When TaSe<sub>5</sub> (Cmcm, No. 63) is calculated with HSE06+D3(BJ), the formation enthalpy is -0.4 eV atom⁻¹.
When IrCo5Ni (Cmmm) is calculated with HSE06 hybrid DFT (remark: doubtful: it includes the strain energy of another functional's geometry), the formation enthalpy is -0.1 eV atom⁻¹.
We ran r2SCAN meta-GGA on La<sub>2</sub>MnCo<sub>3</sub>As<sub>4</sub> (P-4m2, No. 115) and found that its formation enthalpy is -0.8 eV atom⁻¹.
We ran DFT-LDA on SnSc<sub>2</sub>Se<sub>2</sub>Te<sub>2</sub> (P1, No. 1) (remark: doubtful: it includes the strain energy of another functional's geometry) and found that its formation enthalpy is -1.0 eV atom⁻¹.
When Co<sub>3</sub>Ni<sub>4</sub> (I4/mmm, No. 139) is calculated with DFT (PBEsol), the formation enthalpy is 0.0 eV atom⁻¹.
We ran SOGGA on Sc<sub>6</sub>Ni<sub>2</sub>Ru<sub>3</sub> (Immm, No. 71) and found that its formation enthalpy is -0.4 eV atom⁻¹.
When Ti<sub>3</sub>NbCN<sub>3</sub> (Amm2, No. 38) is calculated with DFT-LDA (remark: doubtful: it includes the strain energy of another functional's geometry), the formation enthalpy is -1.7 eV atom⁻¹.
We ran r2SCAN meta-GGA on Zn<sub>4</sub>MnSe<sub>4</sub>Te (I-4, No. 82) and found that its formation enthalpy is -0.8 eV atom⁻¹.
We ran DFT (PBEsol) on Ru<sub>2</sub>VO<sub>6</sub> (P-42<sub>1</sub>m, No. 113) and found that its formation enthalpy is -1.6 eV atom⁻¹.
We ran SOGGA on Cd<sub>4</sub>Zn<sub>2</sub>S<sub>3</sub>Te<sub>3</sub> (P3m1, No. 156) and found that its formation enthalpy is -0.5 eV atom⁻¹.
We ran SevenNet-l3i5 (machine-learned potential) on Cd<sub>4</sub>Bi<sub>3</sub>SbO<sub>14</sub> (C2/m, No. 12) and found that its formation enthalpy is -1.0 eV atom⁻¹.
We ran rev-vdW-DF2 on MoVPt2Te8 (P2) and found that its formation enthalpy is -0.3 eV atom⁻¹.
We ran AM05 on ordered Si<sub>0.5</sub>Sn<sub>0.5</sub> (I-4m2, No. 119) (remark: doubtful: it includes the strain energy of another functional's geometry) and found that its formation enthalpy is 0.3 eV atom⁻¹.
When V<sub>2</sub>Fe<sub>2</sub>PtNi<sub>3</sub> (I4mm, No. 107) is calculated with DFT (PBEsol), the formation enthalpy is -0.2 eV atom⁻¹.
When Zr<sub>5</sub>Al<sub>2</sub>Si<sub>3</sub> (R-3m, No. 166) is calculated with HSE06 hybrid DFT, the formation enthalpy is -0.5 eV atom⁻¹.
We ran HSE06 hybrid DFT on AgIn<sub>4</sub>I<sub>5</sub> (R-3m, No. 166) and found that its formation enthalpy is -0.5 eV atom⁻¹.
We ran OFR2 on ordered TiIn<sub>0.8</sub>Ga<sub>0.2</sub> (P4/mmm, No. 123) (remark: doubtful: it includes the strain energy of another functional's geometry) and found that its formation enthalpy is -0.3 eV atom⁻¹.
When MgHf4N5 (Immm) is calculated with PET-MAD-S 1.6 (machine-learned potential), the formation enthalpy is -1.8 eV atom⁻¹.
We ran DFT (PBEsol) on AgAuIn<sub>2</sub>Te<sub>4</sub> (I-42m, No. 121) and found that its formation enthalpy is -0.2 eV atom⁻¹.
We ran rSCAN on Zr<sub>5</sub>Cu<sub>2</sub>Al (I4/mmm, No. 139) (remark: doubtful: it includes the strain energy of another functional's geometry) and found that its formation enthalpy is -0.2 eV atom⁻¹.
When KCd2InS4 (I-42m) is calculated with r2SCAN meta-GGA (remark: doubtful: it relaxed to a cell whose proportions differ from the given one's by over 8%), the formation enthalpy is -0.9 eV atom⁻¹.
We ran r2SCAN meta-GGA on Mn<sub>2</sub>SiSe<sub>4</sub> (I-42m, No. 121) (remark: doubtful: it relaxed to a cell whose proportions differ from the given one's by over 8%) and found that its formation enthalpy is -0.8 eV atom⁻¹.
When MgIrRuNiC (Pmmm, No. 47) is calculated with DFT (PBEsol), the formation enthalpy is -0.1 eV atom⁻¹.
We ran r²SCAN+D3(BJ)-ATM+SOC on ZrTeFI (P1, No. 1) (remark: doubtful: it includes the strain energy of another functional's geometry) and found that its formation enthalpy is -1.9 eV atom⁻¹.
When MnCo<sub>5</sub> (Cmmm, No. 65) is calculated with r2SCAN meta-GGA (remark: doubtful: it includes the strain energy of another functional's geometry), the formation enthalpy is 0.0 eV atom⁻¹.
We ran DFT (PBEsol) on TiPt<sub>7</sub> (Fm-3m, No. 225) and found that its formation enthalpy is -0.4 eV atom⁻¹.
When ZrTaSn<sub>2</sub>S<sub>8</sub> (P2/m, No. 10) is calculated with rev-vdW-DF2, the formation enthalpy is -0.9 eV atom⁻¹.
When CdGePAs (Pc) is calculated with HSE06 hybrid DFT, the formation enthalpy is -0.2 eV atom⁻¹.
We ran HSE06+D3(BJ) on Pt<sub>3</sub>PdS<sub>8</sub> (R-3m, No. 166) (remark: doubtful: it includes the strain energy of another functional's geometry) and found that its formation enthalpy is -0.4 eV atom⁻¹.
When CrRhGa (P3m1, No. 156) is calculated with r2SCAN meta-GGA, the formation enthalpy is -0.3 eV atom⁻¹.
We ran r2SCAN meta-GGA on MnCo2Ni4Pt (Fmm2) and found that its formation enthalpy is -0.1 eV atom⁻¹.
We ran PBEsol+D3(BJ) on C<sub>7</sub>H<sub>7</sub>NO<sub>2</sub>S<sub>4</sub> (P2<sub>1</sub>/c, No. 14) (remark: doubtful: it includes the strain energy of another functional's geometry) and found that its formation enthalpy is -0.2 eV atom⁻¹.